| Compound | Case | Method | Remark | Result |
|---|---|---|---|---|
| aqueous cleavage of the Si-O bond of Si(SiH3)3-OH (a cluster model of silicon) by acid hydrolysis with H3O⁺ | extra explicit waters: 3, etchant: 1 M, mechanism: associative | ωB97M-V/C-PCM//B3LYP-D4 | this method missed its lab check; probably too high, as the hydronium must stay beside the bond | free energy of the pre-reaction complex with respect to the isolated reactants at 25 °C 33.4 kJ mol⁻¹; Gibbs free energy of the intermediate (adduct) relative to the separated reactants at 25 °C 67.7 kJ mol⁻¹; relative free energy of the product complex (PC) at 25 °C, with the sum of the isolated reactants set to zero 30.7 kJ mol⁻¹ |
| Si-O bond scission in Si(CH3)2(OH)-OSiH3 (low-k SiCOH cluster model) by aqueous OH⁻ in the presence of N(CH3)4⁺ | explicit solvation by 3 extra waters, 1 molar etchant in preassociated form, associative channel | ωB97M-V/C-PCM//B3LYP-D4 | this method missed its lab check | free energy of the pre-reaction complex with respect to the isolated reactants at 25 °C -13.2 kJ mol⁻¹; first transition-state free energy referenced to the reactants at infinite separation (silicon–oxygen bond formation, 25 °C) 45.1 kJ mol⁻¹; Gibbs free energy of the intermediate (adduct) relative to the separated reactants at 25 °C 36.8 kJ mol⁻¹; ΔG_TS2 relative to the free reactants (Si-O breaking, T = 25 °C) 43.7 kJ mol⁻¹; relative free energy of the product complex (PC) at 25 °C, with the sum of the isolated reactants set to zero -23.0 kJ mol⁻¹ |